tetragonal Fe4Co3PtNi2 (#99), (1 1 0) surface, 8.0 Å thin film
functional: WC
net moment: 1.83 μB per atom

monoclinic NaSbS2 (C2/c), (001) surface, 14.2 Å film
functional: TASK
ionization potential: 4.78 eV

trigonal Rh5Co8Ni3 (#156)
functional: DFT-r2SCAN
lattice constant a: 2.582 Å
lattice constant c: 32.86 Å

cubic cesium hexachlororuthenate (#225), (1 1 0) surface, 14.3 Å thin film
functional: DFT-HSE06
ionization potential: 6.92 eV

NbO (Pm-3m)
functional: HSEsol
density of states within about 0.4 eV of the Fermi level: 0.264 states/eV per atom

monoclinic ScInGaN3 (#9)
functional: DFT-PBEsol
calculated widest gap near the Fermi level: 2.119 eV
calculated gap between filled and empty levels: 2.119 eV

triclinic Sn3Si5C2Ge6 (#1), gallium dopant on a tin site (next to 1 C), 1-in-6 replacement
functional: DFT-PBEsol
lattice constant a: 3.809 Å
lattice constant b: 6.688 Å
lattice constant c: 12.70 Å
mean distance from the doped site to its nearest neighbour: 2.031 Å
change in volume per atom: -1.896 %

tetragonal GdScGe (#139)
functional: v2-sregTM
density of states within about 0.2 eV of the Fermi level: 0.637 states/eV per atom
spin polarisation near the Fermi level: 30.39 %
largest spin moment on one atom: 7.028 μB